Computed values

CuCoZr₂ in P4/mmm, #123
functional: DFT (r2SCAN)
R at λ = 450 nm: 40 %
R at λ = 550 nm: 43 %
R at λ = 633 nm: 47 %
R at λ = 650 nm: 48 %

Ga₆Ir₅ in Immm, #71
functional: DFT (r2SCAN)
elastic tensor component C44: 67.0 GPa
elastic tensor component C55: 65.3 GPa
elastic tensor component C66: 76.4 GPa

ZnBi₂F₁₁ in Ibam, #72
functional: DFT (r2SCAN)
number of 2p electrons per fluorine atom in filled states: 5.6
F 2p-band center vs. EF (occupied states): -3.48 eV

In₂EuSe₂S₂ in Cccm, #66
functional: r2SCAN+rVV10
E_form: -1.21 eV/atom

Bi₂PtMg₆ in P6̄2m, #189
functional: DFT (r2SCAN)
compression modulus: 50 GPa

Ta₂Co₂LaSr₃O₁₂ in Pm, #6
functional: r2SCAN+U
energy separation to the next valence band of the same spin: 0.06 eV

Ba2Au6AlSi in Immm
functional: DFT (r2SCAN)
real relative permittivity (n² − k²) at 633 nm: -4.0
absorptive part ε2 of the complex permittivity for 633 nm light: 12

Al₄Ni₂LuCa in Amm2, #38
functional: DFT (r2SCAN)
real relative permittivity (n² − k²) at 633 nm: -0.34
absorptive part ε2 of the complex permittivity for 633 nm light: 17

TlFrS in Pnma, #62
functional: r2SCAN+rVV10
average Bader volume of Fr: 42.1 Å3
average Bader volume of Tl: 34.5 Å3
average Bader volume of S: 32.5 Å3

InAu₃Mn in P2₁/m, #11
functional: DFT (r2SCAN)
average volume per atom: 18.8 Å3/atom

Mn2AsTe in P-6m2
functional: DFT (r2SCAN)
net spin moment: 0.00 Bohr magnetons per atom

NiBaCsCl₆ in I4̄m2, #119
functional: r2SCAN+U+rVV10
shortest Ni–Cl distance: 2.28 angstrom
shortest Ba–Cl distance: 3.38 angstrom
shortest Cs–Cl distance: 3.38 angstrom

GaRbAs₂O₇ in P1̄, #2
functional: DFT (r2SCAN)
E_hull: 0.0 meV per atom
E_coh: 4.34 eV/atom
density: 4.38 g/cm^3

Pd₂GdNaF₈ in I422, #97
functional: DFT (r2SCAN)
E_hull: 27 meV per atom
E_coh: 4.35 eV/atom
density: 5.60 g/cm^3

IrRh₅Nb₄ in P1̄, #2
functional: DFT (r2SCAN)
ε2 at 0.5 eV excluding the intraband (Drude) term: 111
ε2 at 0.75 eV excluding the intraband (Drude) term: 71
ε2 at 1 eV excluding the intraband (Drude) term: 59
ε2 at 1.25 eV excluding the intraband (Drude) term: 47
ε2 at 1.5 eV excluding the intraband (Drude) term: 41
ε2 at 2 eV excluding the intraband (Drude) term: 33

TaTiFeO₆ in P4₂nm, #102
functional: r2SCAN+U
Bader partial charge averaged over Fe sites: 1.99 e
Bader partial charge averaged over Ti sites: 2.43 e
Bader partial charge averaged over Ta sites: 3.05 e
Bader partial charge averaged over O sites: -1.25 e

La2Pd4Zn3Sn in P-4m2
functional: DFT (r2SCAN)
remark: elastically unstable
density: 8.35 g/cm^3

AlPd₂Hf₂ in P4/mbm, #127
functional: DFT (r2SCAN)
average Bader volume of Hf: 14.1 Å3
average Bader volume of Pd: 22.7 Å3
average Bader volume of Al: 17.2 Å3

Cr₃N in C222₁, #20
functional: DFT (r2SCAN)
volume scaling exponent of the magnetic moment: 1.39
bulk modulus under hydrostatic loading: 125 GPa

Cs₃AgP₂O₈ in C2/m, #12
functional: DFT (r2SCAN)
E_form: -2.02 eV/atom

Sn2GeTe3 in Immm
functional: r2SCAN+rVV10
L*: 89
a* (CIELAB colour): 4
b* value: -3
chroma in the CIE L*a*b* colour space: 5

InCo₄Y₄ in C2/m, #12
functional: DFT (r2SCAN)
compression modulus: 75 GPa

Cu₆La₂Sr₂Ba₂O₁₃ in Fmm2, #42
functional: r2SCAN+U
highest spin moment in any atom-centred sphere: 0.60 μB
average spin splitting within 1 eV below the valence band maximum: 0.006 eV
average spin splitting in the lowest 1 eV of unoccupied states: 0.001 eV
energy of the lowest competing magnetic order relative to the lowest altermagnetic order: 0.4 meV per magnetic atom

ZnAg₂Mg₆ in P3̄m1, #164
functional: DFT (r2SCAN)
resistivity × MFP, worst axis: 13.2 ×10⁻¹⁶ Ω m²

Pd₄BBi in C2/c, #15
functional: DFT (r2SCAN)
electric field gradient Vzz at B: 0.27 ×10²¹ V/m²
EFG asymmetry parameter η at the B site: 0.72
B quadrupolar coupling constant CQ (absolute value): 0.268 MHz
highest ν_NQR(B): 0.145 MHz
electric field gradient Vzz at Bi: -19.7 ×10²¹ V/m²
EFG asymmetry parameter η at the Bi site: 0.42

SnPt₆Hf in P4/mmm, #123
functional: DFT (r2SCAN)
compression modulus: 230 GPa

Pd2PtZn4 in Cmmm
functional: DFT (r2SCAN)
ε2 at 3 eV excluding the intraband (Drude) term: 8.2
ε2 at 5 eV excluding the intraband (Drude) term: 5.5

Bi₃Co₂La₇ in Cmmm, #65
functional: r2SCAN+rVV10
number of 6s electrons per bismuth atom in filled states: 1.7
Bi 6s-band center vs. EF (occupied states): -10.86 eV
number of 6p electrons per bismuth atom in filled states: 3.7
Bi 6p-band center vs. EF (occupied states): -2.44 eV

Y4InGa12 in Im-3m
functional: DFT (r2SCAN)
shear modulus of elasticity: 23.0 GPa
Young's modulus: 62.5 GPa
ν: 0.36
density: 6.49 g/cm^3
bulk modulus under hydrostatic loading: 73.0 GPa
universal anisotropy index A^U: 1.2

ordered Ba₀.₅Ca₁.₅Mg in P4/mmm, #123
functional: DFT (r2SCAN)
E_form: -0.03 eV/atom

Co₂Mn in Cmmm, #65
functional: DFT (r2SCAN)
σ_abs/V for a small spherical nanoparticle in water at λ = 400–700 nm: 13 μm²/μm³
σ_abs/V for a small spherical nanoparticle in water at λ = 700–1350 nm: 4.4 μm²/μm³

ZnCuY in Pnma, #62
functional: DFT (r2SCAN)
R at λ = 450 nm: 45 %
R at λ = 550 nm: 59 %
R at λ = 633 nm: 68 %
R at λ = 650 nm: 69 %